Calculated properties

Task: estimate the HSE06 result for a defect pair of an O interstitial and a P substitutional on Si in β-N4Si3 (net magnetization 0 μB (q = +1), 1 μB (q = 0), metastable geometry for q = +1) (remark: it has rearranged away from the named sites; the pair isn't bound at some charges; from an extrapolated curve; such values missed their lab check).
Answer: lattice relaxation energy in charge state +1, starting from the relaxed structure of charge state 0 1.82 eV

Q: What does DD-r2SCAN give for As on Si's site next to Cl on C's site in 4H-SiC (space group P63mc) (on the hexagonal site of C and the hexagonal site of Si, net spin 0 μB at charge 0 and 1 μB at charge -1) (remark: a lower electronic state was found; depends on the cell's size; such values missed their lab check)?
A: The lattice relaxation energy in charge state 0, starting from the relaxed structure of charge state -1 is 0.71 eV, the Huang–Rhys S of the final charge state 0 after a vertical transition at the geometry of charge state -1 is 12, the ħΩ (charge 0, 0/-1 configuration coordinate) is 55 meV, the lattice relaxation energy in charge state -1, starting from the relaxed structure of charge state 0 is 0.54 eV, the Huang–Rhys S of the final charge state -1 after a vertical transition at the geometry of charge state 0 is 10 and the ħΩ (charge -1, 0/-1 configuration coordinate) is 48 meV.